Calculated properties

the reaction CH3CH(CH3)OH* → CH3C(CH3)OH* + H* on Mo(110) precovered with 2.7 CH2CHCH2 per nm², 1.12 nm² cell / optB88-vdW//rev-vdW-DF2 (remark: the same calculation in rev-vdW-DF2 missed its lab check on clean surfaces' barriers) / activation energy from the adsorbed reactant 1.23 eV / TS energy vs. gas-phase reactant 0.41 eV / change in transition-state energy from the clean surface, with both energies relative to the gas 0.54 eV